DFT results

When rhombohedral Mn3Fe2Co2 (#160) is calculated with DFT (PBEsol), the heat of formation is 0.02 eV atom⁻¹.
We ran DFT (LDA) on rhombohedral Ti2GaN (#160) (remark: doubtful: it includes the strain energy of another functional's geometry) and found that its heat of formation is -1.48 eV atom⁻¹.
When orthorhombic Hg5Se2Te3 (#44) is calculated with DFT (PBEsol), the heat of formation is -0.19 eV atom⁻¹.
We ran DFT (PBEsol) on a freestanding sheet of In4TeSe2S and found that its heat of formation is -0.42 eV atom⁻¹.